{"formula": "Mg3S2Se", "sg": "Cc", "case": "neutral Se-on-Mg antisite defect (site 1 of 3), 48-atom cell, from the pure elements", "xc": "MACE-MPA-0 (machine-learned potential)", "formation energy E_f [eV]": 4.49}
{"formula": "Sc4GeAsTe2", "sg": "P2/m", "case": "neutral Sc-site vacancy (next to 2 As, 1 Ge and 3 Te), 32-atom cell, from the pure elements", "xc": "SOGGA11", "remark": "doubtful: it includes the strain energy of another functional's geometry", "formation energy E_f [eV]": 3.61}
{"formula": "YZr5N6", "sg": "C2/m", "case": "neutral Zr-site vacancy (site 3 of 3), 36-atom cell, from the pure elements", "xc": "WC", "remark": "doubtful: it includes the strain energy of another functional's geometry", "formation energy E_f [eV]": 3.86}
{"formula": "In9Ga2Sn", "sg": "Pmmm", "case": "neutral Ga vacancy, 24-atom cell, from the pure elements", "xc": "r2SCAN+SOC", "remark": "doubtful: it includes the strain energy of another functional's geometry", "formation energy E_f [eV]": -0.22}
{"formula": "CaYSe2F", "sg": "P4/nmm", "case": "neutral F-site vacancy, 30-atom cell, from the pure elements", "xc": "SevenNet-0 (machine-learned potential)", "formation energy E_f [eV]": 4.26}
{"formula": "Sr2ZrAlO6", "sg": "Fm-3m", "case": "neutral Zr-on-Sr antisite defect, 30-atom cell, from the pure elements", "xc": "DFT-HSE06", "remark": "doubtful: it includes the strain energy of another functional's geometry", "formation energy E_f [eV]": -5.45}
{"formula": "Sc6Ag5Bi", "sg": "Immm", "case": "neutral Ag-site vacancy (site 1 of 3), 24-atom cell, from the pure elements", "xc": "PET-OMAD-S (machine-learned potential)", "formation energy E_f [eV]": 1.32}
{"formula": "ordered Hf0.25Zr0.75Co", "sg": "Pmmm", "case": "neutral Zr-site vacancy (site 2 of 2), 32-atom cell, from the pure elements", "xc": "PET-OMat-S (machine-learned potential)", "formation energy E_f [eV]": 1.62}
{"formula": "Ca5Ge3", "sg": "I4/mcm", "case": "neutral He at an interstitial site, 32-atom cell, Ge-rich", "xc": "DFT-r2SCAN", "formation energy E_f [eV]": 0.44}
{"formula": "Au3Cu5", "sg": "Cmmm", "case": "neutral Cu-on-Au antisite defect (next to 4 Au and 8 Cu), 32-atom cell, Cu-rich", "xc": "DFT-r2SCAN", "formation energy E_f [eV]": -0.02}
{"formula": "Zr4As3", "sg": "I-43d", "case": "neutral Zr vacancy, 28-atom cell, Zr-rich", "xc": "LAK", "remark": "doubtful: it includes the strain energy of another functional's geometry", "formation energy E_f [eV]": 1.10}
{"formula": "Ba3Au2Zn2P4", "sg": "P-3m1", "case": "neutral Au-site vacancy, 33-atom cell, from the pure elements", "xc": "PET-OMat-S (machine-learned potential)", "formation energy E_f [eV]": 0.75}
{"formula": "TaNbV2O10", "sg": "P1", "case": "neutral vanadium-site vacancy (5-fold site), 28-atom cell, from the pure elements", "xc": "DFT-r2SCAN", "remark": "doubtful", "formation energy E_f [eV]": 12.17}
{"formula": "Cr3Se4", "sg": "P-1", "case": "neutral Se-on-Cr antisite defect (site 2 of 2), 28-atom cell, Cr-rich", "xc": "DFT-HSE06", "remark": "doubtful: it includes the strain energy of another functional's geometry", "formation energy E_f [eV]": 5.99}
{"formula": "Sn2SiGeO8", "sg": "C2", "case": "neutral Ge-on-Sn antisite defect, 24-atom cell, from the pure elements", "xc": "DFT-PBEsol", "formation energy E_f [eV]": -0.89}
{"formula": "ZrTa3Ir4Si4", "sg": "Pm", "case": "neutral Ta-site vacancy (next to 6 Ir, 5 Si, 2 Ta and 2 Zr), 24-atom cell, from the pure elements", "xc": "DFT-HSE06", "remark": "doubtful: it includes the strain energy of another functional's geometry", "formation energy E_f [eV]": 3.54}
{"formula": "Co2PtNi", "sg": "I4/mmm", "case": "neutral Ni-on-Pt antisite defect, 36-atom cell, from the pure elements", "xc": "r2SCAN+rVV10", "remark": "doubtful: it includes the strain energy of another functional's geometry", "formation energy E_f [eV]": 0.57}
{"formula": "MgRh3B", "sg": "Amm2", "case": "neutral Mg-site vacancy, 30-atom cell, from the pure elements", "xc": "DFT-HSE06", "remark": "doubtful: it includes the strain energy of another functional's geometry", "formation energy E_f [eV]": 2.67}
{"formula": "CsKZnSn", "sg": "P2_1/m", "case": "neutral Sn self-interstitial, 32-atom cell, from the pure elements", "xc": "DFT-PBEsol", "formation energy E_f [eV]": 0.71}
{"formula": "ordered InAs0.875Sb0.125", "sg": "R3", "case": "neutral As-on-In antisite defect (site 1 of 4), 32-atom cell, from the pure elements", "xc": "DFT-PBEsol", "formation energy E_f [eV]": 0.88}
{"formula": "Ca2MnSnSe4", "sg": "P2/m", "case": "neutral O at an interstitial site, 32-atom cell, from the pure elements", "xc": "DFT (LDA)", "remark": "doubtful: it includes the strain energy of another functional's geometry", "formation energy E_f [eV]": -1.34}
{"formula": "Y5PdAl4", "sg": "P4/mmm", "case": "neutral Y-site vacancy (site 1 of 3), 40-atom cell, from the pure elements", "xc": "DFT-r2SCAN", "formation energy E_f [eV]": 1.46}
{"formula": "La2Rh4Ge3Si", "sg": "P-4m2", "case": "neutral Ge-on-Si antisite defect, 40-atom cell, from the pure elements", "xc": "PET-MAD-S 1.6 (machine-learned potential)", "formation energy E_f [eV]": 0.27}
{"formula": "CdAl2Te4", "sg": "P-42m", "case": "neutral Al-on-Cd antisite, 28-atom cell, from the pure elements", "xc": "DFT-r2SCAN", "remark": "doubtful", "formation energy E_f [eV]": 1.12}
{"formula": "ordered Mg0.5Zn0.5S", "sg": "P-4m2", "case": "neutral Zn-site vacancy, under +1.5% of biaxial strain in the (001) plane, 32-atom cell, from the pure elements", "xc": "GAM", "formation energy E_f [eV]": 4.46}
{"formula": "MgAu6Zn5", "sg": "C2/m", "case": "neutral Zn vacancy (site 2 of 3), 24-atom cell, from the pure elements", "xc": "r2SCAN+SOC", "remark": "doubtful: it includes the strain energy of another functional's geometry", "formation energy E_f [eV]": 0.56}
{"formula": "Zr2Co2Al", "sg": "P4/mbm", "case": "neutral Co-on-Al antisite, 30-atom cell, from the pure elements", "xc": "DFT-HSE06", "remark": "doubtful: it includes the strain energy of another functional's geometry", "formation energy E_f [eV]": -5.49}
{"formula": "Fe3CoNi8", "sg": "Cmmm", "case": "neutral Co-on-Fe antisite defect (next to 1 Co and 11 Ni), 24-atom cell, from the pure elements", "xc": "DFT-r2SCAN", "formation energy E_f [eV]": 0.58}
{"formula": "Pb3SnSe2Te2", "sg": "P4mm", "case": "neutral Sn-on-Pb antisite defect (site 2 of 3), 32-atom cell, from the pure elements", "xc": "MACE-MPA-0 (machine-learned potential)", "remark": "doubtful: it includes the strain energy of another functional's geometry", "formation energy E_f [eV]": 0.29}
{"formula": "Sn3GeSi6", "sg": "Cm", "case": "neutral Si vacancy (site 2 of 6), 30-atom cell, from the pure elements", "xc": "SCAN+rVV10", "remark": "doubtful: it includes the strain energy of another functional's geometry", "formation energy E_f [eV]": 1.66}
{"formula": "TaGe2", "sg": "P3212", "case": "neutral Ta vacancy, 27-atom cell, Ge-rich", "xc": "DFT-PBEsol", "formation energy E_f [eV]": 1.38}
{"formula": "LiGeBiTe3", "sg": "P3m1", "case": "neutral Li-site vacancy, 24-atom cell, from the pure elements", "xc": "DFT (LDA)", "remark": "doubtful: it includes the strain energy of another functional's geometry", "formation energy E_f [eV]": 2.04}